Computed values

Crystal, Symmetry, System, Method, "n-type Seebeck coefficient S (10¹⁹ cm⁻³, 300 K, AMSET) [uV/K]", "(S²σ)_max (n-type, T = 300 K, AMSET) [μW/(cm K²)]", "n-type PF_max at 300 K (AMSET, best axis) [μW/(cm K²)]", "Ratio of the maximum n-type power factor along the best axis to the worst-axis power factor at the same carrier concentration (AMSET, 300 K)", Peak dimensionless figure of merit for electron carriers at 300 K with an assumed phonon thermal conductivity κ_ph
AlAuTi, F4̄3m, "temperature: 300, bands: hse06, carriers: electrons, doping: 19", "AMSET without the carriers' screening of phonons (r²SCAN's bands fitted to HSE06's, with spin-orbit coupling)", -349, 47.7, 47.7, 1.0, 0.87
Be₃P₂ (beryllium phosphide), I4̄2d, "temperature: 300, bands: hse06, carriers: electrons, doping: 19", "AMSET without the carriers' screening of phonons (r²SCAN's bands fitted to HSE06's, with spin-orbit coupling)", -140, 6.0, 7.6, 2.7, 0.17
HgTe₆, C2, "temperature: 300, bands: hse06, carriers: electrons, doping: 19", "AMSET without the carriers' screening of phonons (r²SCAN's bands fitted to HSE06's, with spin-orbit coupling)", -329, 41.9, 72.6, 3.6, 0.64
In₂STe₄, P1̄, "temperature: 300, bands: hse06, carriers: electrons, doping: 19", "AMSET without the carriers' screening of phonons (r²SCAN's bands fitted to HSE06's, with spin-orbit coupling)", -163, 5.8, 9.8, 3.5, 0.16
Cl₅CuTe, C2, "temperature: 300, bands: hse06, carriers: electrons, doping: 19", "AMSET without the carriers' screening of phonons (r²SCAN's bands fitted to HSE06's, with spin-orbit coupling)", -407, 8.0, 23.5, 1000, 0.21
CsGaGe₂₈P₄, F4̄3m, "temperature: 300, bands: hse06, carriers: electrons, doping: 19", "AMSET without the carriers' screening of phonons (r²SCAN's bands fitted to HSE06's, with spin-orbit coupling)", -230, 40.7, 40.7, 1.0, 0.80
KSSeTe₂Tl₃, P2₁, "temperature: 300, bands: hse06, carriers: electrons, doping: 19", "AMSET without the carriers' screening of phonons (r²SCAN's bands fitted to HSE06's, without spin-orbit coupling)", -278, 11.8, 22.0, 3.5, 0.27